First-principles data

α-cristobalite SiO$_{2}$(101) surface with 4.9 single silanol groups per nm², band of the O-H stretch of weakly hydrogen-bonded OH bonded to Hf and Si (one mode per cell) at the reacting site after the step Al-O-H* + HfCl4 → Al-O-HfCl3* + HCl (earlier: AlMe3 monomer binds at O-H and loses Me as CH4, then H2O replaces the grafted group's Me with OH, releasing CH4 (twice)), 1.6 nm² cell / rev-vdW-DF2 (remark: the product may have lower forms) / mean length of the bonds involved in the stretch: 0.996 Å